TaSi<sub>2</sub>C<sub>3</sub> [P3m1] by SCAN (remark: doubtful: it includes the strain energy of another functional's geometry) → formation energy -0.05 eV/atom
Nb2VAu9 [P-3m1] by DFT-PBEsol → formation energy 0.16 eV/atom